Crystal, Symmetry, Functional, Result
CaLi2At4, "C2/m, monoclinic", r2SCAN+rVV10, effective mass of electrons along the crystallographic b axis 0.24 m₀; effective electron mass at 4° to the [10−1] direction 0.47 m₀; m_e* at 23° from the ab-plane normal 0.58 m₀
CrKP2Se4S3, "C2, monoclinic", r2SCAN+rVV10, effective mass of electrons along the crystallographic b axis 1.7 m₀; m_e* at 16° from the ab-plane normal 14 m₀; effective electron mass at 16° to the a direction 18 m₀